CsAuS2O8 in P-1
functional: r2SCAN
hole mass (harmonic mean over directions): 2.721 m_e